DFT results

[DFT (PBE)] Au4N3BrCl2 [C2] (remark: doubtful: the cell and its end members may not have kept one structure): formation energy referenced to the C2 phases of Au4N3Cl3 and Au4N3Br3 = -6.922 meV atom⁻¹
[SCAN] Au4N3Br2Cl [#5] (remark: doubtful: it includes the strain energy of another functional's geometry): formation energy referenced to the C2 phases of Au4N3Cl3 and Au4N3Br3 = 8.057 meV atom⁻¹